Computed values

BiRhTeO6 (P-31c) by r²SCAN shifted to the HSE06 gap => refractive index at long wavelengths 2.31, electronic permittivity 5.35, refractive index at 589 nm 2.43, birefringence at long wavelengths 0.111, birefringence at 589 nm 0.133, onset of direct absorption at 1 per μm 2.74 eV
Sc2CrHfS6 (#146) by DFT-r2SCAN => sizes of spin moments (with spin-orbit coupling, Cr) 3.30 μB